La2TiNbGe2 in P-4m2, #115 was studied in HISS, where its calculated VBM–CBM gap equals 0.00 eV.

NbOBr2 in C2, #5 was studied in r²SCAN+D3(BJ)-ATM, where its V/N equals 23.2 Å3/atom.